Simulation summary

- amorphous In-Ga-Zn oxide (In:Ga:Zn = 3:1:2), Zn atom (bonded to 4 O; 3.73 Å from the defect) at an O vacancy holding one H (charge -1; as H on metal; the missing O was bonded to 1 In, 1 Ga and 2 Zn; nearest metals Zn at 1.9 Å, Ga at 1.9 Å, Zn at 2.4 Å, In at 3.2 Å and Ga at 3.4 Å): r²SCAN (remark: such values missed their lab check; a learned potential made the glass; it may ionize in a larger cell; metals trap two of the electrons, and in HSE06 such forms are almost never as stable as charge +1) quadrupole coupling C_Q of ⁶⁷Zn 17.1 MHz, field-gradient asymmetry η 0.53
- amorphous SiO2 with 4.1 OH/nm², dichlorobis(cyclopentadienyl)hafnium adsorbed on a full inhibitor layer of bis(dimethylamino)dimethylsilane (bound by SiMe2(NMe2)2 + H* → SiC4H12N* + C2H7N; 2.1 per nm²), lateral cell area: 1.45 nm²: optB88-vdW//r2SCAN+rVV10 (remark: not checked against measurements; one patch of a glass that a learned potential made; the slab has a lower form) molecular adsorption energy (negative if bound) -1.16 eV
- amorphous HfO2 with 6.7 OH groups/nm², Si atom (bonded to N and 3 C) of intact adsorbed trimethyl(pyrrolidino)silane, θ = 0.84 nm⁻²: r2SCAN ΔSCF on r2SCAN+rVV10 geometries (remark: not checked against measurements; one small patch, and a learned potential made the glass) core-level Si 2p3/2 binding-energy shift (relative to Si bonded to N and 3 C in gaseous SiMe3(NC4H8)) -0.35 eV, initial-state part of the Si 2p3/2 shift (relative to Si bonded to N and 3 C in gaseous SiMe3(NC4H8)) 0.66 eV, final-state (screening) part of the Si 2p3/2 shift (relative to Si bonded to N and 3 C in gaseous SiMe3(NC4H8)) -1.01 eV
- (Na, F) co-substituted perovskite SrTiO3 (1 Na on Sr sites and 1 F on O sites per 8 formula units), space group Cm, lowest-energy configuration sampled, fully relaxed at zero pressure: DD-PBE0 on r2SCAN+rVV10 geometries (remark: not checked against measurements) calculated band gap 3.59 eV
- bare C54 TiSi2(001) surface, reaction Mo(cht)(CO)3 → Mo(cht)(CO)2* + CO* (Mo(cht)(CO)3 = tricarbonyl(cycloheptatriene)molybdenum), at a gas pressure of 10 Pa, in a 1.57 nm² simulation cell: transition-state theory on r2SCAN+rVV10 (remark: this method missed its lab check on sticking probabilities; a lower, reacted state exists; a structure isn't fully relaxed; includes a rearrangement of the surface; other bonds change too; the adsorbed molecule has a nearly broken bond; the product can fall back, so it assumes a further step that takes 1 s; the slab has a lower form) log10 of the net rate per site in s⁻¹, ignoring competing reactions (150 °C) 1.1, log10 of the net rate per site in s⁻¹, ignoring competing reactions (250 °C) 0.9, log10 of the net rate per site in s⁻¹, ignoring competing reactions (350 °C) 0.9, log10 of the net rate per site in s⁻¹, ignoring competing reactions (450 °C) 0.8
- Sn–Os pair (neutral atoms, isolated), lowest electronic state found, relative to the separated-atom limit: scalar-relativistic ωB97M-V (remark: not checked against measurements) interaction energy (0.9 Å apart) 464.7 eV, interaction energy (1 Å apart) 293.7 eV
- diamond cubic Si (Fd-3m), Ga on Si's site next to Zn on Si's site, in its lowest form at each charge: HSE06 transition level above valence band (0/-1) 0.23 eV, pressure coefficient of the transition level's height above the valence band (0/-1) -4 meV/GPa, pressure coefficient of the transition level's depth below the conduction band (0/-1) -14 meV/GPa
- amorphous In-Zn-O with In:Zn = 1:2, O atom (neighbours In at 2.16 Å (which has 4 O), In at 2.25 Å (6 O), In at 2.37 Å (6 O), In at 2.44 Å (6 O); 2.66 Å from the defect) at an O vacancy (charge +1; the missing O was bonded to 2 In and 2 Zn; nearest metals In at 1.8 Å, Zn at 2.0 Å, In at 2.6 Å, Zn at 3.0 Å and Zn at 3.0 Å): r²SCAN (remark: a learned potential made the glass; this form is never the stable one in HSE06) net s spin on the atom (in its PAW sphere) 0.004 electrons, net p spin on the atom (in its PAW sphere) 0.090 electrons
- GaF3(01-12) slab at its fivefold-coordinated site, ligand transfer F* + SiHCl(CH3)2 → Cl* + SiHF(CH3)2, which hands Cl to a top Ga atom (originally bonded to 5 F), lateral cell area of 2.01 nm²: transition-state theory on rev-vdW-DF2//r2SCAN+rVV10 (remark: r2SCAN+rVV10 missed its lab check on barriers) log10 of the rate of crossing the barrier in s⁻¹ (from the gas at 1 Torr, per free site, 250 °C) 3.9, log10 of the rate of crossing the barrier in s⁻¹ (from the gas at 1 Torr, per free site, 350 °C) 3.3, log10 of the rate constant of crossing the barrier in s⁻¹ (from the adsorbed state, 150 °C) 6.5, log10 of the rate constant of crossing the barrier in s⁻¹ (from the adsorbed state, 250 °C) 7.6, log10 of the rate constant of crossing the barrier in s⁻¹ (from the adsorbed state, 350 °C) 8.3
- surface reaction cyclo[C(CH2CH3)(SiCl3)CHCHCHCH](ads) → EtCp(ads) + SiCl3(ads) on Si-terminated IrSi(011) (b < a < c setting): RPBE//rev-vdW-DF2 (remark: not checked against measurements) reaction energy (each species adsorbed separately) -0.91 eV
- clean Ru(0001) surface, (1-ethyl-1,4-cyclohexadiene)(ethylbenzene)ruthenium adsorbed on a full inhibitor layer of 3-hexyne (bound by hexyne → C6H9* + ½ H2; 3.2 per nm²), less one molecule per cell,, lateral cell area: 1.57 nm²: transition-state theory on optB88-vdW//r2SCAN+rVV10 (remark: not checked against measurements; with estimated vibrations) log10 of the rate constant of molecular desorption in s⁻¹ (150 °C) 10.2, log10 of the rate constant of molecular desorption in s⁻¹ (250 °C) 11.9, log10 of the rate constant of molecular desorption in s⁻¹ (350 °C) 13.1
- aluminum nitride, substitutional chlorine impurity at the nitrogen site, charge +2, atom: Al with 3 N at 1.82 to 1.83 Å and 1 Cl at 2.29 Å, 2.3 Å from the defect: r2SCAN ΔSCF (remark: such values missed their lab check, which had only other elements) core-level Al 2p binding-energy shift (relative to the perfect crystal) 1.55 eV, initial-state part of the Al 2p shift (relative to the perfect crystal) 1.56 eV, final-state (screening) part of the Al 2p shift (relative to the perfect crystal) -0.01 eV
- amorphous In-Ga-Zn oxide (In:Ga:Zn = 10:1:1), In atom (neighbours O at 2.08, 2.09, 2.09, 2.16 and 2.23 Å; nearest metal In at 3.14 Å), defect-free, quenched sample 4: r²SCAN (remark: not checked against measurements; a learned potential made the glass) initial-state In 1s binding-energy shift (relative to its element's mean in the defect-free film) -0.11 eV
- the aqueous reaction H2O2 + GaCl2(SbH2)(H2O) → H2O + GaCl2(OSbH2)(H2O), undissociated molecules at 1 mol/L in pure water, no explicit solvent: PBE0-D3(BJ)/SMD//B3LYP-D4 (remark: checked against only a few measurements) Gibbs energy of reaction at 25 °C -324.7 kJ/mol
- α-aluminum oxide (#167), substitutional fluorine impurity at the oxygen site paired with the hydrogen interstitial, charge -1, spin 1/2, about C1 symmetry, nucleus: O with 4 Al at 1.79 to 2.06 Å, 1.88 Å from the atom with the most spin: DD-PBE0 on HSE06 geometries (remark: this charge is never the stable one) isotropic ¹⁷O hyperfine coupling a -194 MHz, axial ¹⁷O hyperfine coupling b (A∥ = a + 2b) -12.7 MHz, quadrupole coupling eQVzz/h of ¹⁷O 1.77 MHz, net spin on the atom (in its Voronoi cell) 0.100 electrons
- near-interface O vacancy in interface model 2 of SiO2 on Si(001), at a depth of 5.2 Å in amorphous SiO2 from interface 1, 2-fold coordinated by Si: HSE06 (remark: one site in one model; this method missed its lab check) effective correlation energy U (charge +1) -2.13 eV